Calculations on Zn and Ti co-doped wurtzite Al0.67Sc0.33N (4.17% and 4.17% of cation sites, respectively) (0 GPa, Al28Sc16Ti2Zn2N48 quasirandom supercell, single configuration) with LDA (remark: the same calculation in r2SCAN+rVV10 missed its lab check) yield a kt2 (electromechanical coupling) of 30.2 %.
Calculations on wurtzite ZnO, 180° domain wall, (10-10) wall plane ((10-10) inversion domain boundary, IDB* structure, εxx = εyy = +5% with z ∥ c) with PBEsol (remark: not checked against measurements) yield a domain wall formation energy per unit area of 107.3 mJ/m², a domain-wall motion barrier per unit wall area of 94.5 mJ/m² and a polarization change across the domain wall of 127.5 μC/cm2.